[DFT-PBEsol] monoclinic P21/c Hf0.5Zr0.5O2 with 12.5% of the cation sites substituted by Mo and 6.25% left vacant for charge compensation, zero external stress, random alloy modelled by one Zr14Hf12Mo4O64 SQS: tr(ε^S)/3 (static, relative) = 21.8, smallest principal static relative permittivity, strain-clamped = 17.4, intermediate principal static dielectric constant at constant strain = 23.7, greatest principal value of the static relative permittivity tensor at zero strain change = 24.4